{"compound": "low-density a-InGaZnO₄ (ρ = 5.24 g/cm³)", "system": "O atom (bonded to 2 In, 1 Ga and 1 Zn; 3.89 Å from the defect) at interstitial H (charge -1; as H on metal; nearest metals Ga at 1.6 Å, In at 2.0 Å, Ga at 2.9 Å, Ga at 3.1 Å and Ga at 3.1 Å)", "method": "LAK on r²SCAN geometries", "remark": "such values missed their lab check; a learned potential made the glass; usually not the lowest form at this charge", "¹⁷O QCC (C_Q) [MHz]": -1.64}